crystal, case, theory, remark, ¹⁷O quadrupolar coupling constant C_Q [MHz]
a-InGaZnO4 (cooling rate 3 K/ps), "O atom (bonded to 2 In and 1 Ga; to 2 In, 1 Ga and 1 Zn without the defect; 3.67 Å from the defect) at an O vacancy (charge +2; the missing O was bonded to 2 Ga and 1 Zn; nearest metals Ga at 1.9 Å, Zn at 1.9 Å, Ga at 2.0 Å, Zn at 3.2 Å and Zn at 3.3 Å)", HSE06 on r2SCAN geometries, such values missed their lab check; a learned potential made the glass, 4.46